YCu2Ge2 (I4/mmm), Cu and Ge on each other's sites, charge: 0 by r²SCAN → energy to exchange two nearby atoms 1.56 eV
ScFe$_{4}$P$_{2}$ (P4$_{2}$/mnm), one iron and one scandium atom with their lattice sites swapped, charge: 0 by r²SCAN → energy to exchange two nearby atoms 3.37 eV
ScSiSe3 (R-3), Sc and Si on each other's sites, charge: 0 by r2SCAN+rVV10 (remark: ends as another defect, in which an exchanged atom lies far from the site that it was given) → energy to exchange two nearby atoms 2.50 eV
L12 scandium trialuminide, one aluminum and one scandium atom with their lattice sites swapped, charge: 0 by r²SCAN → energy to exchange two nearby atoms 3.08 eV